Simulation summary

HSE06 gives Cl added to a regular C-C bond near the SiO2/4H-SiC polar-face interface (model 4) (depth 1.1 Å in the 4H-SiC, SiO2 on Si-face (0001), interface 1) (remark: one site in one model; a metastable level; the passivant doesn't stay bonded at the defect; the defect moves or rebonds away from this site; this method missed its lab check) a trap energy ET − EV for the +1/0 transition, with EV of 4H-SiC of 1.38 eV.
HSE06 gives an N atom on the Si site of a Si dangling bond backed by three C, near the interface of Al2O3 on 4H-SiC(0001) (depth 0.9 Å in the 4H-SiC, Al2O3 on Si-face (0001), interface 1) (remark: one site in one model; this method missed its lab check) a trap energy ET − EV for the +1/0 transition, with EV of 4H-SiC of 0.86 eV.